First-principles data

According to r2SCAN+rVV10, Sc2Se2S in C2/m has a bulk elastic modulus of 58 GPa.